Calculated properties

The reaction O-H* + Ti(NMe2)4 → O-Ti(NMe2)3* + HNMe2 (first ligand exchange) on monoclinic ZrO2(001) hydroxylated to 7.5 bridging OH/nm² (simulation cell of area 1.07 nm²) was studied in r2SCAN+rVV10 (remark: not checked against measurements; crowded by its periodic images), where its E_ads before reaction (negative = bound) equals -1.54 eV. Within RPBE//rev-vdW-DF2, atomic N adsorbed on Ru(0001) precovered with 1.3 cod per nm² (1.59 nm² cell, cod: 1,5-cyclooctadiene) (remark: the same calculation in rev-vdW-DF2 missed its lab check on clean surfaces) is found to have a formation energy referenced to gas-phase NH3 and H2 of 0.12 eV. Within r2SCAN+rVV10, the reaction Si-H* + SiH2Me2 → Si-SiHMe2* + H2 (ligand exchange on a hydrogen-ended surface) on H-terminated Si(100)-(2×1) with one H per dimer atom (simulation cell of area 1.18 nm²) (remark: not checked against measurements) is found to have an E_ads before reaction (negative = bound) of -0.27 eV, a reaction energy from separated reactants to separated products of -0.25 eV, a relative energy of the adsorbed product state before desorption (separated reactants = 0) of -0.26 eV and a desorption energy of the gas-phase product of 0.02 eV. COOH* → CO2* + H* on Al/Cu-terminated η2-CuAl(001) (axes b < c < a) was studied in r2SCAN+rVV10//rev-vdW-DF2 (remark: the same calculation in rev-vdW-DF2 missed its lab check), where its activation energy from the adsorbed reactant equals 1.08 eV.